r2SCAN on HSE06 geometries predicts that Au on the Ga site in GaAs (gallium(III) arsenide) (charge +1, spin 3/2, about C3v symmetry, nucleus: As with 4 Ga at 2.45 to 2.46 Å, 6.17 Å from the atom with the most spin, mean of 3 alike) (remark: the ground state is unsure; the isotropic part lacks core polarization; in a test radical the isotropic part was over 25% off the all-electron value) has an isotropic hyperfine coupling to arsenic-75 of 10.9 MHz and an axial hyperfine interaction parameter b for ⁷⁵As (where A∥ = a + 2b) of 4.73 MHz.